DFT results

orthorhombic Ga3O4F (space group Pnnm) / DFT-HSE06 / calculated minimum direct energy gap: 4.90 eV / calculated E_gap with SO coupling: 4.81 eV
monoclinic La7O6(O2)5 (space group C2/m) / DFT-HSE06 / calculated minimum direct energy gap: 2.03 eV
Zn2SiS4 (space group I-42m) / DFT-HSE06 / calculated minimum direct energy gap: 4.28 eV / ρ: 3.23 g cm⁻³ / energy above the convex hull of competing phases: 18 meV per atom
orthorhombic Mn2GeO6 (space group Cmmm) / DFT-HSE06 / calculated minimum direct energy gap: 1.89 eV
orthorhombic NaInTe (space group Pnma) / DFT-HSE06 / calculated minimum direct energy gap: 0.33 eV / calculated E_gap with SO coupling: 0.30 eV
MnNbO5 (space group P4/n) / DFT-HSE06 / calculated minimum direct energy gap: 2.73 eV / calculated E_gap with SO coupling: 2.71 eV
monoclinic Ca3N2 (space group C2/m) / DFT-HSE06 / calculated minimum direct energy gap: 2.49 eV; vs observed: Ca3N2 (α, anti-bixbyite, Ia-3): band gap 1.55 eV
rhombohedral Cu2TiMo3Se8 (space group R-3m) / DFT-HSE06 / calculated minimum direct energy gap: 1.31 eV
tetragonal La3BiO3 (space group P42/mnm) / DFT-HSE06 / calculated minimum direct energy gap: 1.01 eV
hexagonal BaO (space group P-6m2) / DFT-HSE06 / calculated minimum direct energy gap: 3.56 eV; vs observed: BaO (NaCl type, Fm-3m): smallest direct gap 3.98 eV (single crystal, 2 K, direct gap at X point)
triclinic Na7CaSi8O7N9 (space group P1) / DFT-HSE06 / calculated minimum direct energy gap: 4.55 eV
8H-SiC (space group P63mc) / DFT-HSE06 / calculated minimum direct energy gap: 4.45 eV / ρ: 3.24 g cm⁻³ / energy above the convex hull of competing phases: -274 meV per atom; vs observed: SiC (cubic, F-43m): smallest direct gap 6.0 eV (300 K); SiC (phase not stated): density 3.22 g/cm³ (whisker)
tetragonal GaZr2O4(AsO4) (space group I-4) / DFT-HSE06 / calculated minimum direct energy gap: 5.43 eV
Ba2SrBeO4 (space group P21/m) / DFT-HSE06 / calculated minimum direct energy gap: 3.92 eV
orthorhombic RaCdSiTe4 (space group Ama2) / DFT-HSE06 / calculated minimum direct energy gap: 1.79 eV / calculated E_gap with SO coupling: 1.37 eV
orthorhombic B5As3S3 (space group Pna21) / DFT-HSE06 / calculated minimum direct energy gap: 2.30 eV / calculated E_gap with SO coupling: 2.27 eV